Simulation summary

gas-phase dissociation GaMe2(iPr)⁺ → GaMe2 + iPr⁺
functional: ωB97M-V//ωB97X-D3(BJ)
remark: not checked against measurements
dissociation energy at 0 K: 2.33 eV

gas-phase dissociation SiMe(NHMe)⁺ → Si(NHMe)⁺ + CH3
functional: ωB97M-V//ωB97X-D3(BJ)
remark: not checked against measurements
dissociation energy at 0 K: 1.85 eV

gas-phase dissociation SiMe(NH2)⁺ → SiMe + NH2⁺
functional: ωB97M-V//ωB97X-D3(BJ)
remark: not checked against measurements
dissociation energy at 0 K: 7.76 eV

the gas-phase dissociation ZnMe(CF3)⁺ → Zn(CF3) + CH3⁺
functional: ωB97M-V//ωB97X-D3(BJ)
remark: not checked against measurements
dissociation energy at 0 K: 3.16 eV

gas-phase dissociation pyrazine⁻ → C4H3N2⁻ (SMILES [c]1cnccn1) + H
functional: ωB97M-V//ωB97X-D3(BJ)
remark: not checked against measurements; more diffuse functions might bind the anion more; the ion is at best metastable
dissociation energy at 0 K: 3.33 eV

anion dissociation (AlH(PH3)⁻ → Al(PH3)⁻ + H, gas phase)
functional: ωB97M-V//ωB97X-D3(BJ)
remark: not checked against measurements
dissociation energy at 0 K: 2.89 eV

the gas-phase dissociation NbCl2⁺ → NbCl + Cl⁺
functional: ωB97M-V//ωB97X-D3(BJ)
remark: not checked against measurements
dissociation energy at 0 K: 9.97 eV

breakup of the free GeF(OH)2⁻ ion into separated GeF(OH) and OH⁻ fragments
functional: ωB97M-V//ωB97X-D3(BJ)
remark: not checked against measurements
dissociation energy at 0 K: 3.11 eV